Calculated properties

Ge5Si (No. 44), under uniaxial strain of -3% in the [100] direction by DFT-LDA => lowest optical-branch frequency at the BZ center (negative for an imaginary mode) 80.41 cm-1
ordered In0.5Ga0.5N (No. 115), under biaxial strain of -0.5% in the (001) plane by DFT-LDA => lowest optical-branch frequency at the BZ center (negative for an imaginary mode) 145.4 cm-1
Al3B5N4As4 (No. 8) by PET-MAD-S 1.6 (machine-learned potential) => lowest optical-branch frequency at the BZ center (negative for an imaginary mode) 37.32 cm-1
CaZn2P2 (No. 164) by MACE-MPA-0+D3(BJ) (machine-learned potential) => lowest optical-branch frequency at the BZ center (negative for an imaginary mode) 97.89 cm-1
NbMoRu2 (No. 123) by PET-OMAD-S (machine-learned potential) => lowest optical-branch frequency at the BZ center (negative for an imaginary mode) 99.66 cm-1
Ge7C (No. 38) by MACE-MPA-0 (machine-learned potential) => lowest optical-branch frequency at the BZ center (negative for an imaginary mode) 65.53 cm-1
ordered In0.25Ga0.75Te0.25Se0.75 (No. 156), sheared by +1.2% between the [1-100] and [11-20] axes by PBE+D3(BJ) => lowest optical-branch frequency at the BZ center (negative for an imaginary mode) 19.37 cm-1
Ti2MoN3 (No. 139) by PET-MAD-S 1.6 (machine-learned potential) => lowest optical-branch frequency at the BZ center (negative for an imaginary mode) -151.7 cm-1
ordered YSc0.5In0.5N2 (No. 160) by DFT (PBEsol) => lowest optical-branch frequency at the BZ center (negative for an imaginary mode) 91.70 cm-1, average high-frequency dielectric constant 10.09, directionally averaged long-wavelength refractive index 3.176
K2NiF4-type Ca2SiO4 (I4/mmm), +1% biaxial strain in the (110) plane by DFT (PBEsol) => lowest optical-branch frequency at the BZ center (negative for an imaginary mode) 181.0 cm-1, average high-frequency dielectric constant 3.789, directionally averaged long-wavelength refractive index 1.947 [experimental value: unstrained Ca2SiO4 (larnite): refractive index 1.715 (at 589 nm, single tabulated value)]
MnPtNi2 (P2/m) by SevenNet-0 (machine-learned potential) => lowest optical-branch frequency at the BZ center (negative for an imaginary mode) 37.86 cm-1
ZnAl7 (No. 123) by PET-OMAD-S (machine-learned potential) => lowest optical-branch frequency at the BZ center (negative for an imaginary mode) 112.8 cm-1
Mg2TiGeO6 (R3) by MACE-MPA-0+D3(BJ) (machine-learned potential) => lowest optical-branch frequency at the BZ center (negative for an imaginary mode) 186.5 cm-1
Si-II, under biaxial strain of -1% in the (001) plane by DFT (PBEsol) => lowest optical-branch frequency at the BZ center (negative for an imaginary mode) 133.5 cm-1
1T-PtSe2 (P-3m1), -3% uniaxial strain along [1-100], other dimensions held by optB88-vdW (remark: doubtful: it relaxed to a cell whose proportions differ from the given one's by over 8%) => lowest optical-branch frequency at the BZ center (negative for an imaginary mode) 160.6 cm-1
ScInAl2O6 (No. 146), under biaxial strain of -1% in the (11-20) plane by MACE-MPA-0 (machine-learned potential) => lowest optical-branch frequency at the BZ center (negative for an imaginary mode) 165.9 cm-1
hunchunite (Au2Pb), under biaxial strain of -1% in the (001) plane by EAM (force field) => lowest optical-branch frequency at the BZ center (negative for an imaginary mode) 44.97 cm-1
ordered Ta0.5Nb0.5Ge (No. 166) by MACE-MPA-0 (machine-learned potential) => lowest optical-branch frequency at the BZ center (negative for an imaginary mode) 97.80 cm-1
SnSi2C3 (No. 186) by PET-OMat-S (machine-learned potential) => lowest optical-branch frequency at the BZ center (negative for an imaginary mode) 72.36 cm-1
antifluorite K2S by DFT-LDA => lowest optical-branch frequency at the BZ center (negative for an imaginary mode) 133.8 cm-1
ordered Hg0.75Zn0.25S0.75Se0.25 (No. 6) by Stillinger-Weber (force field) => lowest optical-branch frequency at the BZ center (negative for an imaginary mode) 56.36 cm-1
ordered W0.5Mo0.5S2 (No. 187), under uniaxial strain of +1.2% in the [11-20] direction by PBE+D3(BJ) => lowest optical-branch frequency at the BZ center (negative for an imaginary mode) 32.87 cm-1, average high-frequency dielectric constant 12.23, directionally averaged long-wavelength refractive index 3.498
Cd3SSeTe (P3m1) by r2SCAN meta-GGA => lowest optical-branch frequency at the BZ center (negative for an imaginary mode) 20.26 cm-1
SrPbTi2O6 (No. 123) by DFT (PBEsol) => lowest optical-branch frequency at the BZ center (negative for an imaginary mode) -124.7 cm-1